First-principles data

an extra Pt atom in amorphous InGaZnO4, charge +2, mean over cells; r2SCAN+rVV10 on r2SCAN geometries (remark: not checked against measurements; a learned potential made the glass); barrier to migrate 10 Å from its lowest site 3.26 eV
amorphous indium gallium zinc oxide with an atomic ratio of In:Ga:Zn = 1:4:1, O atom (neighbours Ga at 1.86 Å (which has 4 O), Ga at 1.90 Å (3 O), In at 2.25 Å (6 O); 2.49 Å from the defect) at an O vacancy with one H 3.0 Å away (charge 0; as a hydroxyl; the missing O was bonded to 1 In and 2 Ga; the metals nearest to the vacant site are Ga at 1.4 Å, In at 1.7 Å, Ga at 1.7 Å, Ga at 3.3 Å and Ga at 3.4 Å); HSE06 on r2SCAN geometries (remark: not checked against measurements; a learned potential made the glass; it may ionize in a larger cell); isotropic ¹⁷O hyperfine coupling -49.6 MHz; principal ¹⁷O hyperfine value (smallest in size) -44.1 MHz; principal ¹⁷O hyperfine value (middle in size) -44.5 MHz; principal ¹⁷O hyperfine value (largest in size) -60.1 MHz
2H-WSe2 (P63/mmc) with a substitutional Sb_Se density of 6.7×10²⁰ cm⁻³ (2.08% of the Se sublattice), bulk layered crystal, periodic array of neutral dopants, at the undoped r2SCAN+rVV10 lattice, no spin-orbit coupling; r2SCAN on r2SCAN+rVV10 geometries (remark: not checked against measurements); band velocity relative to the undoped band's (corrected for the array's band folding, at the Fermi surface) 0.90; spectral weight kept by the unfolded band (at the Fermi surface) 75 %; share of the band on Sb (at the Fermi surface) 7.1 %; share of the band on the replaced atom before doping (at the Fermi surface) 0.5 %
(0001)-oriented 4H-SiC in which every outermost silicon atom carries one hydrogen atom, etch step (*C)3Si• + HF(g) → (*C)3SiF + H(g) (the dangling bond taking F from HF), 0.98 nm² cell; r2SCAN+rVV10 (remark: on the hexagonally stacked one of this polytype's two terraces); Si-F distance at the transition state (a bond that the reaction forms) 2.07 Å; F-H distance at the transition state (a bond that the reaction breaks) 1.26 Å; lower bound on the transition state's imaginary frequency 666 cm-1
O vacancy with added H near the interface of monoclinic HfO2(001) on amorphous SiO2, 1.5 Å into the monoclinic HfO2 from interface 1; HISS (remark: one site in one model; shallow levels aren't counted; the passivant doesn't stay bonded at the defect; the defect moves or rebonds away from this site; includes a wider rearrangement of the stack; its depth differs with its charge); stable charge with the Fermi level at the VBM of monoclinic HfO2 3 e; stable charge with the Fermi level at the CBM of monoclinic HfO2 -1 e
tetragonal (P42/nmc) HfO2 with La on 12.5% of the cation sites and F on 6.25% of the anion sites, stress-free, one quasi-random Hf28La4O60F4 cell; PBEsol (remark: not checked against measurements; the tetragonal cell is distorted, and is tetragonal only on average); mean optical permittivity 4.98
β-Si3N4(0001) with 6.0 OH and 6.0 NH per nm², band of the bend of NH bonded to two Si (mixed with the torsion of OH bonded to Si; the lower in wavenumber of 2 such; one mode per cell) at the reacting site before the step O-H* + Hf(NMe2)4 → O-Hf(NMe2)3* + HNMe2, 1.5 nm² cell; PBEsol (remark: not checked against measurements); infrared intensity (per cell, field normal to the surface) 6.0 km/mol
reaction Ni(acac)2* → Ni(CH3C(O)CHC(CH2)O)(acac)* + H* on Ni/Si-terminated NiSi(111) precovered with 2.6 N(CH3)2 per nm², 1.54 nm² cell, acac: acetylacetonate; harmonic transition-state theory on rev-vdW-DF2 (remark: this method missed its lab check on clean surfaces' barriers; the layer rearranges into a higher form than its reference, and a lower one may exist; an adsorbed state may be short-lived; a lower path, on which other bonds change too, may exist; only an estimate, as no saddle converged; may be too fast, as any rise to the separated fragments isn't counted); log10 of the forward rate constant in s⁻¹ (200 °C) -1.1; log10 of the forward rate constant in s⁻¹ (300 °C) 1.4; log10 of the forward rate constant in s⁻¹ (400 °C) 3.2
CH3CH2OH(a) → CH3CHOH(a) + H(a) on Ru(0001) precovered with 1.3 2,3-dimethylbutadiene/nm², 1.59 nm² cell, dmbd: 2,3-dimethylbutadiene; rev-vdW-DF2 (remark: this method missed its lab check on clean surfaces' barriers; the clean surface's cell may differ in width); energy of the transition state less that on the clean surface, both relative to the gas 0.20 eV
regular O atom near the interface of Al2O3 on As-terminated In0.5Ga0.5As(001), 1.5 Å into the amorphous Al2O3 from interface 1, the upper As-terminated (001) face of In0.5Ga0.5As against Al2O3, total charge +1, reaction: H in a bond of the channel → H on the interface's O; HISS (remark: one path at one site in one model; an end point may not be fully relaxed; the path dips below its start; the reactants have a lower arrangement; not checked against measurements); reaction energy (final less initial state) -0.47 eV
interstitial Ti atom in fluorinated silicate glass (SiOF) containing 7% F, mean over cells' lowest sites; r2SCAN+rVV10 on r2SCAN geometries (remark: not checked against measurements; the glass is a bond-switching model); transition level above valence band (+3/+2) 0.23 eV; transition level above valence band (+2/+1) 3.07 eV; transition level above valence band (+1/0) 4.15 eV
hexagonal tungsten carbide (WC) (No. 187), WC-type structure, in tension along [0001], other stresses relaxed; RPBE (remark: past the first instability in r2SCAN); true tensile stress (at 15% tensile strain) 85.1 GPa; true tensile stress (at 17.5% tensile strain) 92.0 GPa; true tensile stress (at 20% tensile strain) 96.6 GPa; true tensile stress (at 22.5% tensile strain) 99.3 GPa; true tensile stress (at 25% tensile strain) 100.5 GPa; true tensile stress (at 27.5% tensile strain) 100.9 GPa
SiO2(101) (α-cristobalite, 4.9 single silanols/nm²), band of the O-H stretch of OH bonded to Si (one mode per cell) at the reacting site after the step O-HfI3* + NH3 → O-HfI2(NH2)* + HI (earlier: HfI4 binds at O-H and loses I as HI), 1.6 nm² cell; PBEsol (remark: another conformer than in r2SCAN+rVV10; the product may have lower forms); mean length of the stretching bonds 0.976 Å
a shorted capacitor of polar (Pca21) ZrO2 (001) between Ti-ended TiN(111) electrodes, 8 cation planes thick, rock-salt TiN strained to fit the film, abrupt single-domain model, polarization counted from cubic fluorite, with 1 O added for each outermost cation at its top interface, polarized toward the top interface, planes counted from the interface that the polarization points away from; r2SCAN+rVV10 (remark: not checked against measurements); out-of-plane polar cation-anion offset in cation plane 8 0.12 Å
Ti_3 on bare Ge(100)-p(2×2) with tilted (buckled) dimers, lowest form found, including any reaction with the surface; r2SCAN+rVV10 (remark: this method missed its lab check; an atom lies within the surface; it reacts with the surface, and a lower structure may well be missing); energy per atom relative to the bulk metal -0.11 eV; binding energy per atom against free atoms (positive if bound) 4.98 eV
elementary step CH3OH* → CH2OH* + H* on O-covered Rh(111) with 11.9 preadsorbed O atoms per nm², 1.01 nm² cell; harmonic transition-state theory on rev-vdW-DF2 (remark: this method missed its lab check on clean surfaces' barriers; the barrier may be too high, as the path starts above the reactants' lowest state); log10 of the forward rate constant in s⁻¹ (200 °C) 3.0; log10 of the forward rate constant in s⁻¹ (300 °C) 4.8; log10 of the forward rate constant in s⁻¹ (400 °C) 6.0
gas-phase abstraction Ru(PhEt)(chd) + F → Ru(cyclo[C(CHCH3)CHCHCHCHCH])(chd) + HF, PhEt: ethylbenzene, chd: 1,3-cyclohexadiene; r2SCAN-D4//ωB97X-D3(BJ) (remark: the same calculation in ωB97M-V missed its lab check on transition metals' reaction enthalpies); reaction enthalpy at 298 K -205.1 kJ/mol
(111) surface of CdF2, reaction Cd* + 2 F* + 2 Si(CH3)3(OCH3)(g) → Cd vacancy + Cd(OCH3)2(g) + 2 SiF(CH3)3(g) at a top Cd atom (originally bonded to 7 F), 1.50 nm² cell; ωB97M-V//r2SCAN+rVV10 (remark: r2SCAN+rVV10 missed its lab check on which materials etch); overall reaction energy per atom removed 4.59 eV
clean (11-20) surface of AlN, neutral B atom on Al's site, 1.07 nm² cell; rev-vdW-DF2//r2SCAN+rVV10 (remark: r2SCAN+rVV10 missed its lab check); segregation energy from the fifth atomic layer to the top atomic layer (negative if favourable) -2.17 eV; segregation energy from the fifth atomic layer to the second atomic layer (negative if favourable) -0.31 eV; segregation energy from the fifth atomic layer to the third atomic layer (negative if favourable) -0.02 eV; segregation energy from the fifth atomic layer to the fourth atomic layer (negative if favourable) -0.08 eV
aqueous [Ce(C2H7O7P2)(H2O)7]³⁺, tricapped trigonal prismatic, singlet, ligand bound by 2 phosphoryl O, protonated at alcohol O and phosphoryl O ×3; ligand, in any protonation state: 1-hydroxyethane-1,1-diphosphonate; ωB97M-V/SMD//B3LYP-D4 with no outer waters; lowest Wiberg bond order from Ce to the ligand's phosphoryl O 0.57; highest Wiberg bond order from Ce to the ligand's phosphoryl O 0.82; lowest Wiberg bond order from Ce to water 0.37; highest Wiberg bond order from Ce to water 0.44
Cl-terminated Si(100)-(2×1) (one Cl per dimer atom), one impact of a neutral 75 eV Ar atom, incident along the normal, aimed at a point 0.1 Å from the highest atom, which is Cl, on a line that passes 0.10 Å from Cl 1.9 Å above the top and 0.67 Å from Si at the top, slab at 0 K; r2SCAN molecular dynamics (remark: the slab is thin for this impact; one trajectory, not a mean); kinetic energy of the atoms that stay (at the run's end, after 527 fs) 10.57 eV; gain in potential energy (at the run's end, after 527 fs) 32.02 eV; energy carried off by the damping that stands for the surrounding solid (at the run's end, after 527 fs) 31.45 eV
Hf2Si2O5N2 with an amorphous structure, reaction Hf-O + NH3 → Hf-NH2 + H-O of one molecule with one Hf-O bond, at one 2.02 Å bond picked for a low transition state, with the attacked Hf bonded to 6 O, and the leaving O to 2 Hf at an angle of 104° to the bond; transition-state theory on r2SCAN+rVV10 (remark: not checked against measurements; a learned potential made the glass; other bonds change too; includes the molecule's move from another atom, where it may react more easily; rough, as the saddle's unstable mode wasn't resolved; no tunnelling or back reaction); log10 of the prefactor in s⁻¹ (including the zero-point term, 25 °C) 14.2; log10 of the prefactor in s⁻¹ (including the zero-point term, 400 °C) 13.5; log10 of the prefactor in s⁻¹ (including the zero-point term, 900 °C) 13.3
o-hafnium oxide (No. 29), complex of Sc replacing Hf and N replacing O (Sc_Hf–N_O), charge +3, spin 1/2, on the O site with 3 Hf at a mean 2.10 Å, about C1 symmetry, nucleus: O with 1 N at 1.35 Å, 1 Sc at 2.27 Å and 2 Hf at 2.30 to 2.43 Å, 1.35 Å from the atom with the most spin; DD-PBE0 on HSE06 geometries (remark: the electron may be partly the host's own); isotropic ¹⁷O hyperfine coupling a -17.3 MHz; axial ¹⁷O hyperfine coupling b (A∥ = a + 2b) -26.7 MHz; quadrupole coupling eQVzz/h of ¹⁷O -12.5 MHz; net spin on the atom (in its Voronoi cell) 0.144 electrons
amorphous Ga-Zn-O with Ga:Zn = 1:1, Ga atom (bonded to 4 O at 1.83 to 1.90 Å), defect-free, quenched sample 7; r2SCAN with semicore states (remark: such values missed their lab check; a learned potential made the glass; the sign means little, as η is near 1); quadrupole coupling C_Q of ⁷¹Ga -14.5 MHz